First-principles data

Q: What does LDA give for a (11-20)-oriented surface of lithium borocarbide (LiBC) [P6_3/mmc] (film thickness 5.5 Å) (remark: doubtful: it includes the strain energy of another functional's geometry)?
A: The surface formation energy is 3.08 J/m².

Task: estimate the GW (G₀W₀@PBE) result for SiGeC2 [P-4m2].
Answer: computed E_gap 2.22 eV